Simulation summary

MoSeTe (P63mc), sheet, 4 layers by DFT-LDA (remark: doubtful) -> vacuum work function 3.7 eV